Calculated properties

Ti(N(CH3)2)4 adsorbed on Al-terminated γ-TiAl(110) by r2SCAN+rVV10//rev-vdW-DF2 (remark: the same calculation in rev-vdW-DF2 missed its lab check; the slab's lower magnetic state isn't used) => adsorption energy, with more negative values meaning stronger binding -1.76 eV, formation energy w.r.t. Ti(s) + CH4(g) + NH3(g) + H2(g) 4.92 eV
N(CH3)3 adsorbed on the Al-terminated Al3Ti(110) surface by rev-vdW-DF2 (remark: this method missed its lab check) => adsorption energy, with more negative values meaning stronger binding -1.04 eV, ΔEf (vs. CH4(g), NH3(g), H2(g)) 1.58 eV
CH3NNH adsorbed on Pt(111) by rev-vdW-DF2 (remark: this method missed its lab check) => adsorption energy, with more negative values meaning stronger binding -1.68 eV, ΔEf (vs. CH4(g), NH3(g), H2(g)) 2.09 eV
CH3F adsorbed on Si0.5Ge0.5(100)-(2×1), with one H on each dimer atom, coverage 0.82 per nm², intact by HSE06-D3//r2SCAN+rVV10 (remark: not checked against measurements; one random arrangement of the alloy) => Ead (negative values indicate attraction to the surface) -0.22 eV
MoF6 adsorbed on hydroxylated monoclinic HfO2(-111), with 2.3 terminal OH and 2.3 bridging OH per nm², coverage 0.76 per nm², intact by rev-vdW-DF2//r2SCAN+rVV10 (remark: not checked against measurements; partly dissociated, with a bond stretched by over 18%) => Ead (negative values indicate attraction to the surface) -2.04 eV
cyclo[CH2CH2CH2CH2CH2] adsorbed on Si-terminated hexagonal MoSi2(10-11) by r2SCAN+rVV10//rev-vdW-DF2 (remark: the same calculation in rev-vdW-DF2 missed its lab check) => adsorption energy, with more negative values meaning stronger binding -0.43 eV, E_f (vs. CH4(g), H2(g)) 3.50 eV
SiMe3Cl adsorbed on fluorinated rutile SnO2(110), with 4.7 terminal F and 4.7 bridging F per nm², adsorbed as the whole molecule, 0.78 per square nanometre by ωB97M-V//r2SCAN+rVV10 (remark: not checked against measurements; depends on the slab's thickness) => Ead (negative values indicate attraction to the surface) -0.51 eV
atomic Cl adsorbed on α-cristobalite SiO2(101) with 4.9 F per nm², coverage of 0.61 nm⁻² by rev-vdW-DF2//r2SCAN+rVV10 (remark: not checked against measurements) => Ead (negative values indicate attraction to the surface) -0.21 eV, adsorption energy E_ads, with ½ E(Cl2) as the adsorbate reference 1.20 eV
TiF4 on fluorinated α-Al2O3(0001), bridging F density 15.3 × 10¹⁴ cm⁻², adsorbed as the whole molecule, 0.73 per square nanometre by ωB97M-V//r2SCAN+rVV10 (remark: not checked against measurements) => Ead (negative values indicate attraction to the surface) -0.27 eV
Ru(cymene)(tmm) adsorbed on Ru(0001) precovered with 10.1 H per nm², 1.59 nm² cell, cymene: p-cymene, tmm: trimethylenemethane by optB88-vdW//rev-vdW-DF2 (remark: the same calculation in rev-vdW-DF2 missed its lab check on clean surfaces; the search may have missed a lower arrangement of the layer) => adsorption energy, with more negative values meaning stronger binding -1.24 eV, adsorption energy penalty vs. the clean surface (positive = weaker binding) 0.49 eV
Al(C2H5)3 adsorbed on Al-terminated θ-CuAl2(001) precovered with 21.9 Cu per nm², 1.46 nm² cell by r2SCAN+rVV10//rev-vdW-DF2 (remark: the same calculation in rev-vdW-DF2 missed its lab check on clean surfaces; the surface itself rearranges; the layer rearranges into a lower form than its reference; an adsorbed state may be short-lived; the layer has a lower arrangement that the search missed; the layer is metastable) => adsorption energy, with more negative values meaning stronger binding -2.56 eV, adsorption energy penalty vs. the clean surface (positive = weaker binding) -1.22 eV
adsorbed H2O on a bare β-Si3N4 (10-10) surface, adsorbed as the whole molecule, 0.76 per square nanometre by RPA@PBEsol//r2SCAN+rVV10 (remark: not checked against measurements) => Ead (negative values indicate attraction to the surface) -1.35 eV
ZnEt2 adsorbed on fluorinated monoclinic ZrO2(-111), with 18.0 F per nm², coverage 0.75 per nm², intact by ωB97M-V//r2SCAN+rVV10 (remark: not checked against measurements; the surface is metastable, as it has a lower form; a bond of the surface opens) => Ead (negative values indicate attraction to the surface) -0.64 eV
Hf(OMe)4 adsorbed on Co(0001), with a full layer of H in fcc hollows, adsorbed as the whole molecule, 1.19 per square nanometre by vdW-DF2 (remark: not checked against measurements; counts from the monomer, though the vapour can be largely dimers) => Ead (negative values indicate attraction to the surface) -0.64 eV
tricarbonyl(2,3-dimethylbutadiene)ruthenium adsorbed on 4H-SiC(0001), with one OH on each top Si atom, adsorbed as the whole molecule, 1.02 per square nanometre by r2SCAN+rVV10 (remark: not checked against measurements; an idealized termination) => Ead (negative values indicate attraction to the surface) -0.64 eV
SiCl4 adsorbed on Ni/Si-terminated NiSi(010) (axes b < a < c) by rev-vdW-DF2 (remark: this method missed its lab check) => adsorption energy, with more negative values meaning stronger binding -0.39 eV, ΔEf (vs. HCl(g), SiH4(g), H2(g)) -3.55 eV
TiCl4 adsorption on GaN(10-10) bearing Ga–OH and N–H terminations, one per top atom, adsorbed as the whole molecule, 1.01 per square nanometre by ωB97M-V//r2SCAN+rVV10 (remark: not checked against measurements) => Ead (negative values indicate attraction to the surface) -1.89 eV
CO2(ads) on W(110) by rev-vdW-DF2 (remark: this method missed its lab check) => adsorption energy, with more negative values meaning stronger binding -1.63 eV, ΔEf (vs. H2O(g), CH4(g), H2(g)) 0.36 eV
H2S adsorbed on Si(100)-(2×1), with one OH and one H on each dimer, and every OH on the same side of the row, coverage 0.85 per nm², intact by RPA+rSE@PBEsol//r2SCAN+rVV10 (remark: not checked against measurements) => Ead (negative values indicate attraction to the surface) -0.42 eV
Si(OEt)4 adsorbed on TiN(111), with a full layer of NH in the places of the next N, adsorbed as the whole molecule, 0.68 per square nanometre by vdW-DF2 (remark: not checked against measurements; an idealized termination) => Ead (negative values indicate attraction to the surface) -0.78 eV
clean anatase TiO2(101) with adsorbed NbCl5, adsorbed as the whole molecule, 0.86 per square nanometre by r2SCAN+rVV10 (remark: not checked against measurements; at best metastable, as a reacted form is lower in r2SCAN+rVV10) => Ead (negative values indicate attraction to the surface) -2.04 eV
PH3 adsorbed on the clean Pd(111) surface, adsorbed as the whole molecule, 0.95 per square nanometre by r2SCAN+rVV10 (remark: this method missed its lab check) => Ead (negative values indicate attraction to the surface) -1.96 eV
TiCl4 adsorbed on the clean Rh(111) surface, adsorbed as the whole molecule, 1.01 per square nanometre by r2SCAN+rVV10 (remark: this method missed its lab check) => Ead (negative values indicate attraction to the surface) -3.01 eV
atomic Cl adsorbed on diamond(100)-(2×1), with one H on each dimer atom, coverage of 0.99 nm⁻² by HSE06-D3//r2SCAN+rVV10 (remark: not checked against measurements; the gap nearly closes, so it's sensitive to the cell and method) => Ead (negative values indicate attraction to the surface) -0.67 eV, adsorption energy E_ads, with ½ E(Cl2) as the adsorbate reference 0.64 eV
HN(CH3)2 on the Al/Ir-terminated (110) surface of IrAl by optB88-vdW//rev-vdW-DF2 (remark: the same calculation in rev-vdW-DF2 missed its lab check) => adsorption energy, with more negative values meaning stronger binding -1.26 eV, ΔEf (vs. CH4(g), NH3(g), H2(g)) 0.62 eV
CH3I adsorbed on Ru/Si-terminated CsCl-type RuSi(110) by optB88-vdW//rev-vdW-DF2 (remark: the same calculation in rev-vdW-DF2 missed its lab check) => adsorption energy, with more negative values meaning stronger binding -0.84 eV, ΔEf (vs. CH4(g), HI(g), H2(g)) -0.20 eV
NH2CH2CH2NH2 on the Al/Ni-terminated (110) surface of NiAl by optB88-vdW//rev-vdW-DF2 (remark: the same calculation in rev-vdW-DF2 missed its lab check) => adsorption energy, with more negative values meaning stronger binding -1.57 eV, ΔEf (vs. NH3(g), CH4(g), H2(g)) 0.83 eV
SiHCl3 on the Si/Ti-terminated (0001) surface of Ti5Si3 by r2SCAN+rVV10//rev-vdW-DF2 (remark: the same calculation in rev-vdW-DF2 missed its lab check; run without spin, with rev-vdW-DF2's change with spin added; the program warned about an electronic state) => adsorption energy, with more negative values meaning stronger binding -2.68 eV, ΔEf (vs. HCl(g), SiH4(g), H2(g)) -5.22 eV
Co2(CO)8 adsorbed on the clean Cu(111) surface, adsorbed as the whole molecule, 1.14 per square nanometre by vdW-DF2 (remark: the same calculation in r2SCAN+rVV10 missed its lab check; at best metastable, as a reacted form is lower in r2SCAN+rVV10) => Ead (negative values indicate attraction to the surface) 0.37 eV
ruthenium acetylacetonate, Ru(acac)3, on clean Mo(110), adsorbed as the whole molecule, 0.65 per square nanometre by rev-vdW-DF2 (remark: the same calculation in r2SCAN+rVV10 missed its lab check; partly dissociated, with a bond stretched by over 18%; at best metastable, as a reacted form is lower in r2SCAN+rVV10) => Ead (negative values indicate attraction to the surface) -6.06 eV
CF2O(ads) on Ir(211) by r2SCAN+rVV10//rev-vdW-DF2 (remark: the same calculation in rev-vdW-DF2 missed its lab check) => adsorption energy, with more negative values meaning stronger binding -1.32 eV, formation energy with H2O(g), CH4(g), HF(g) and H2(g) as reference species 1.68 eV
NO adsorbed on Ni-terminated δ-Ni2Si(100) (axes b < a < c) by r2SCAN+rVV10//rev-vdW-DF2 (remark: the same calculation in rev-vdW-DF2 missed its lab check) => adsorption energy, with more negative values meaning stronger binding -2.19 eV, ΔEf (vs. NH3(g), H2O(g), H2(g)) 2.27 eV